Simulation summary

Compound  Space group  Theory  Result
CoRh2Ir  Pmm2, no. 25  RPBE  total magnetic moment per atom 0.70 Bohr magnetons per atom
ordered Hf0.5Ti0.5H  Pm, no. 6  DFT (r2SCAN)  density of states within about 0.4 eV of the Fermi energy 0.494 states/eV per atom